* Li2GeF6 (P42/mnm), Pt substituting for Li, 1 in 8: GW (G0W0 from r²SCAN) theoretical widest DOS gap near the Fermi level E_F 4.067 eV, theoretical ε(lowest unoccupied) − ε(highest occupied) 4.067 eV
* V₅S₄ (#87), point defect Pd_V (7-fold site), 1 in every 15 substituted: r²SCAN a 8.941 angstrom, cell length c 3.222 angstrom, average distance from the impurity site to the 7 nearest atoms 2.557 angstrom, ΔV_atom/V_atom 1.981 %
* RuRhCo₂Ni (#8): PET-OMat-S (machine-learned potential) transverse elastic wave velocity in the polycrystal 3.156 km/s, Debye characteristic temperature from elastic data 454.5 K
* Sc₂RuPd (110) (#123), 4.6 Å thick film: PBEsol E_surf 1.72 J/m^2